Simulation summary

Q: What does SOGGA give for SrMgAg₂AlIn (C2/m)?
A: The density of states within about 0.4 eV of the Fermi level is 0.415 states/eV per atom and the energy of mixing from SrMgAg2In2 and SrMgAg2Al2 in the P-3m1 structure is -0.167 meV/atom.

Task: estimate the HSEsol result for Ta2Nb3HfC6 (P3m1) (on the lattice of Ta2Nb3VC6).
Answer: density of states within about 0.4 eV of the Fermi level 0.259 states/eV per atom

Task: estimate the r2SCAN+SOC result for Hf₂TiZr₆Ag₃ (Cmmm) (-1.5% biaxial strain in the (001) plane).
Answer: density of states within about 0.4 eV of the Fermi level 0.827 states/eV per atom

Q: What does HSE06 give for Ti₄Ta₄SiGe₃ (Amm2) (-2.4% biaxial strain in the (100) plane)?
A: The density of states within about 0.4 eV of the Fermi level is 0.415 states/eV per atom, the energy relative to the unstrained cell is 25.70 meV/atom and the mean in-plane stress, positive in tension is -10.74 GPa.

Task: estimate the HSE12 result for Ta₃B₄ (Immm).
Answer: density of states within about 0.4 eV of the Fermi level 0.216 states/eV per atom

Task: estimate the rSCAN result for B₁₂SiC (R3m).
Answer: density of states within about 0.4 eV of the Fermi level 0.192 states/eV per atom

Q: What does PBEsol give for Hf2NbRh6Zn3 (Immm) (-1.5% uniaxial strain along [010])?
A: The density of states within about 0.4 eV of the Fermi level is 0.447 states/eV per atom, the energy relative to the unstrained cell is 0.916 meV/atom and the uniaxial stress, positive in tension is -1.494 GPa.

Task: estimate the PBEsol result for ZrPtNiZn (Imm2).
Answer: density of states within about 0.4 eV of the Fermi level 0.654 states/eV per atom and highest zone-centre vibration of the computed cell 216.2 cm⁻¹

Task: estimate the HSE12s result for SrCdIn (Imm2).
Answer: density of states within about 0.4 eV of the Fermi level 0.366 states/eV per atom

Q: What does rVV10 give for VMo2TaS8 (Pmm2)?
A: The density of states within about 0.4 eV of the Fermi level is 0.546 states/eV per atom.

Q: What does vdW-DF-cx give for Pd₂AlSn₃ (Pn3̄m) (remark: doubtful)?
A: The density of states within about 0.4 eV of the Fermi level is 0.391 states/eV per atom.

Task: estimate the HSE06 result for Pd5Sn7 (I4mm).
Answer: density of states within about 0.4 eV of the Fermi level 0.298 states/eV per atom

Q: What does PBEsol give for TaPd₃ (Fmmm)?
A: The density of states within about 0.4 eV of the Fermi level is 0.389 states/eV per atom.

Q: What does OFR2 give for TiMoGeC₃ (P3m1) (-1.6% biaxial strain in the (0001) plane)?
A: The density of states within about 0.4 eV of the Fermi level is 0.200 states/eV per atom.

Q: What does r²SCAN give for ZnCuSnSiAs4 (I-4)?
A: The density of states within about 0.4 eV of the Fermi level is 0.341 states/eV per atom, the highest zone-centre vibration of the computed cell is 399.2 cm⁻¹ and the energy of mixing from Zn2SnSiAs4 and Cu2SnSiAs4 in the I-42m structure is 16.09 meV/atom.

Task: estimate the TASK result for Zr₂AlC (R3m).
Answer: density of states within about 0.4 eV of the Fermi level 0.338 states/eV per atom